Simulation summary

- TiPd$_2$Au$_4$ [C2/m]: PET-MAD-S 1.6 (machine-learned potential) formation energy -0.35 eV/atom
- Ba5Se4Te [I4/m]: DFT (LDA) (remark: doubtful) mean electron effective mass 0.34 m_e
- Mg$_2$TaN$_3$ [C2/c], -0.75% uniaxial strain along [010]: MACE-MPA-0 (machine-learned potential) energy relative to the unstrained cell 0.201 meV/atom, uniaxial stress, positive in tension -0.688 GPa
- SrCu$_2$SiS$_4$ [P$\bar{4}$2c], at 6 GPa: DFT-HSE06 lattice constant a 5.297 Å, lattice constant c 11.32 Å, density 3.878 g/cm³, mean distance to the nearest neighbour 2.243 Å, shortest distance from Sr to its first shell of neighbours 2.730 Å, longest distance from Sr to its first shell of neighbours 2.730 Å; vs experimental value: SrCu2SiS4 (trigonal) at ambient pressure: density = 3.825 g/cm³ (from X-ray cell)
- Cd$_4$Hg$_2$S$_5$Se [P3m1]: DFT-r2SCAN mean electron effective mass 0.07 m_e
- Y$_6$As$_2$Sb$_3$Bi [C2/m]: PET-OMAD-S (machine-learned potential) formation energy -1.27 eV/atom
- SiN$_2$ [Pa$\bar{3}$]: mBEEF computed band gap 5.84 eV
- Fe$_{12}$NiPd$_3$ [Pm$\bar{3}$m]: revTPSS density of states within about 0.4 eV of the Fermi level 0.933 states/eV per atom, spin polarisation near the Fermi level -66.49 %, largest spin moment on one atom 2.895 μB
- CsTaCl$_3$ [P6$_3$/mmc]: DFT (LDA) (remark: doubtful: the k-mesh, or the interpolation on it, may be too coarse) density of states within about 0.2 eV of the Fermi level 0.062 states/eV per atom
- MoWCoNi$_2$Si$_4$ [C2], C2 order with 0% unlike pairs: DFT-HSE06 (remark: doubtful: it includes the strain energy of another functional's geometry) energy relative to the Cm order -1.380 meV/atom
- C$_8$H$_{10}$Se$_4$ [P2$_1$]: r2SCAN+D3(BJ)-ATM hole mass (harmonic mean over directions) 1.740 m_e
- KCN5O2 [Cc]: DFT-HSE06 shortest distance from C to its first shell of neighbours 1.326 Å, longest distance from C to its first shell of neighbours 1.422 Å
- AuSe$_2$Br$_6$ [P$\bar{1}$], at 4 GPa: r2SCAN+D3(BJ) volume 26.1 Å³/atom
- CoPt$_2$Ni$_8$ [C2/m]: DFT-r2SCAN net magnetic moment 0.77 μB/atom
- Rb$_2$SnClBr$_5$ [I4mm]: DFT-r2SCAN reflectance at 589 nm 10.94 %, refractive index at 589 nm 1.988, extinction coefficient at 589 nm 0.010, refractive index at 193 nm 1.895, extinction coefficient at 193 nm 0.728
- Ti2Ru [P-3m1]: DFT-HSE06 volume 15.1 Å³/atom
- HfRu$_3$C [Pm$\bar{3}$m], +0.8% biaxial strain in the (110) plane: BLYP density of states within about 0.2 eV of the Fermi level 0.310 states/eV per atom
- Li2MgSiS4 [I-4], -2% biaxial strain in the (001) plane: DFT-HSE06 computed band gap 4.61 eV
- InGeSb [R3m]: PET-OMat-S (machine-learned potential) volume 29.5 Å³/atom
- Co$_4$PdNi [Amm2]: SOGGA (remark: doubtful: it includes the strain energy of another functional's geometry) formation energy 0.05 eV/atom
- Fe$_4$Co$_3$ [I4/mmm]: SevenNet-0 (machine-learned potential) formation energy -0.06 eV/atom
- YInMn$_2$O$_7$ [Imma]: r2SCAN+rVV10 net magnetic moment 0.55 μB/atom
- BiSbSe$_3$ [Cc]: DFT-r2SCAN (remark: doubtful: it includes the strain energy of another functional's geometry) formation energy -0.25 eV/atom
- V$_3$Pd$_7$ [C2/m], spins ferromagnetic: DFT-r2SCAN volume 14.6 Å³/atom
- Y$_4$SiO$_8$ [C2/m]: DFT-r2SCAN lattice constant a 13.71 Å, lattice constant b 3.328 Å, lattice constant c 9.832 Å, density 4.784 g/cm³, mean distance to the nearest neighbour 2.025 Å, β of the conventional cell 127.7 °
- ZrV2S [Cmcm], on the lattice of ZrTi2S: DFT-HSE06 bulk modulus 110 GPa
- IrAsTe [Pmn2$_1$]: DFT-r2SCAN elastic Debye temperature 347.9 K
- ordered Zr$_{0.75}$Ti$_{0.25}$PtPd$_2$ [I4/mmm]: DFT-r2SCAN computed band gap 0.00 eV
- NbF4 [I4/mmm], +3% biaxial strain in the (001) plane: HISS computed band gap 0.00 eV
- VTaMoIr [F$\bar{4}$3m]: PET-OMat-S (machine-learned potential) bulk modulus 240 GPa
- Ge$_3$Si$_4$C$_3$ [Cm], at 16 GPa: DFT-PBEsol volume 12.5 Å³/atom
- RuNi2Al3 [P-3m1], +1.5% biaxial strain in the (11-20) plane, other dimensions held: DFT-r2SCAN density of states within about 0.2 eV of the Fermi level 0.504 states/eV per atom, energy relative to the unstrained cell 7.424 meV/atom, mean in-plane stress, positive in tension 6.157 GPa